Dilute B at the Ge position in tetragonal ordered Sn0.75Ge0.25 (space group P-4m2) was studied in DFT-r2SCAN, where its enthalpy of dissolution per solute atom at saturation equals 1.50 eV and its change in volume on solute incorporation equals -29.4 Å³ per solute atom.